crystal  symmetry  system  functional  result
D019 GaFe<sub>3</sub>  -  biaxial ε<sub>∥</sub> = +0.8%, (10-10) plane  PBEsol+DMFT  largest long-lived d-shell local moment in the paramagnetic state 1.582 Bohr magnetons; instantaneous d-shell moment (maximum over sites) 2.230 Bohr magnetons
GaIr<sub>2</sub>Ti  P4/mmm  -  PBEsol+DMFT  largest long-lived d-shell local moment in the paramagnetic state 0.121 Bohr magnetons; instantaneous d-shell moment (maximum over sites) 1.530 Bohr magnetons; mass enhancement m*/m 1.083